DFT results

In2GaSe3 [C2/m] by HSE03 => calculated largest energy gap near the Fermi level 1.534 eV, calculated energy separation between the highest filled and lowest empty states 1.534 eV
InAl3AsSb3 [Pm], Te substituting for Sb (next to 2 Al and 2 In), 1 in 12 by r²SCAN+rVV10 => calculated largest energy gap near the Fermi level 0.683 eV, calculated energy separation between the highest filled and lowest empty states 0.000 eV
B$_{5}$P$_{2}$AsSb$_{2}$ [#44], substitutional germanium impurity at the antimony site (site 1 of 2), substituted fraction x = 1/10 by HSE06 => calculated largest energy gap near the Fermi level 0.924 eV, calculated energy separation between the highest filled and lowest empty states 0.000 eV
MoVF$_{6}$ [#148], neutral molybdenum vacancy, 32-site supercell by r²SCANh => calculated largest energy gap near the Fermi level 1.509 eV, calculated energy separation between the highest filled and lowest empty states 1.509 eV, net spin magnetic moment per cell 14 μ_B, highest spin moment of any atom 1.974 μ_B
HgTi$_{2}$Cl$_{4}$ [#12], substitutional bromine impurity at the chlorine site (site 2 of 2), x_Br = 25% by HSE06+D3 => calculated largest energy gap near the Fermi level 0.734 eV, calculated energy separation between the highest filled and lowest empty states 0.734 eV
α-As2Te3 [C2/m] by HSE06+D3(BJ) => calculated largest energy gap near the Fermi level 0.529 eV, calculated energy separation between the highest filled and lowest empty states 0.529 eV [measured: band gap 1.0 eV (monoclinic, 0 K)]
Ga$_{3}$InPAs$_{3}$ [#1], substitutional antimony impurity at the arsenic site (next to 2 Ga and 2 In), substituted fraction x = 1/12 by HSE06 => calculated largest energy gap near the Fermi level 0.794 eV, calculated energy separation between the highest filled and lowest empty states 0.794 eV
MgCdZn4O6 [P3], neutral Mg-on-Zn antisite (site 1 of 2), 36-atom cell by TM => calculated largest energy gap near the Fermi level 0.957 eV, calculated energy separation between the highest filled and lowest empty states 0.957 eV